GaTa6Sb (Pm-3) / DFT (LDA) / formation energy from the elements -0.11 eV/atom
Ga4InPAs4 (R3m), 3 GPa / GFN1-xTB (tight binding) / mean atomic volume 22.9 Å³ per atom
Li2CdSiSe4 (I-4), -2.4% uniaxial strain along [100], other dimensions held / PET-OMat-S (machine-learned potential) / total energy per atom referenced to zero strain 2.157 meV/atom / stress along the uniaxial loading direction (positive for tension) -1.155 GPa
SnZrSSe3 (P3m1), 1 GPa / r2SCAN+D3(BJ)-ATM / calculated Eg^dir 1.270 eV
AgSrAsO4 (Cmcm) / DFT-PBEsol / mean atomic volume 15.0 Å³ per atom
TaTi2Sb (P4/mmm) / rSCAN / density of states within about 0.2 eV of the Fermi energy 0.697 states/eV per atom / mean Fermi velocity ⟨vF⟩ 3.515 10⁵ m/s
Nb2TiWC4 (Pmm2) / DFT-r2SCAN / density of states within about 0.2 eV of the Fermi energy 0.491 states/eV per atom
Na2RbSbO4 (I-42m), ε_biax = +2% in the (001) plane / DFT-r2SCAN / mean atomic volume 17.3 Å³ per atom
Ir2ZrHfCa (I-4m2) / r2SCAN+SOC / density of states within about 0.4 eV of the Fermi energy 0.588 states/eV per atom / CaHf2Ir2–CaZr2Ir2 mixing energy (I4/mmm endmembers as reference) 1.447 meV/atom
GaAu2MgBa (I-4m2) / AM05 / density of states within about 0.2 eV of the Fermi energy 0.511 states/eV per atom
BaSe2S (Cc) / DFT-PBEsol / calculated Eg^dir 1.936 eV
Mg2BaAs2O8 (R-3) / DFT-PBEsol / Debye temperature derived from elastic moduli 433.2 K
ordered Hf0.5Ti0.5Nb4 (Cmmm) / PET-MAD-S 1.6 (machine-learned potential) (remark: without LO-TO splitting) / maximum zone-center phonon frequency (no LO-TO splitting) 209 cm^-1
Al2GaInP2Sb2 (P2) / DFT-PBEsol / frequency of the lowest Γ-point optical mode (negative values denote imaginary frequencies) 51.87 cm^-1
CdSnSe2 (P63mc), using the SnZnSe2 cell parameters / DFT-HSE06 / calculated band gap 0.35 eV
SnMgTe2 (R-3m) / DFT-PBEsol / density of states within about 0.2 eV of the Fermi energy 0.057 states/eV per atom / isotropic shear modulus μ (Hill approximation) 24.57 GPa / modulus of elasticity (Hill average) 62.92 GPa / C11 79.14 GPa / C12 28.12 GPa / C13 36.36 GPa
Rh3CoSi8 (Pm-3m) / HSEsol / density of states within about 0.4 eV of the Fermi energy 0.236 states/eV per atom
SrPbBa2O4 (P4/mmm) / HSE03 / mean atomic volume 19.3 Å³ per atom
TaGeSb (P4/nmm) / DFT-HSE06 / density of states within about 0.2 eV of the Fermi energy 0.211 states/eV per atom / isotropic shear modulus μ (Hill approximation) 94.27 GPa / modulus of elasticity (Hill average) 231.9 GPa / C11 240.1 GPa / C12 93.37 GPa / C13 76.56 GPa
Al4Pt2RhCu (P4mm) / r2SCAN+SOC / formation energy from the elements -0.82 eV/atom
Ge3N2 (R-3m) / DFT-r2SCAN / density ρ 6.235 g/cm3 / mean NN distance 2.168 angstrom / cell length a 2.925 angstrom / c lattice constant 26.51 angstrom / average distance from the Ge site to its first coordination shell 2.206 angstrom
IrCsSe2 (P-3m1) / DFT-HSE06 / electron band mass 0.41 m_e
MoN (molybdenum mononitride) (P63/mmc) / r2SCAN-L / density of states within about 0.2 eV of the Fermi energy 0.386 states/eV per atom
Sn2TaTi3 (P-3m1) / DFT-HSE06 / incompressibility 141 GPa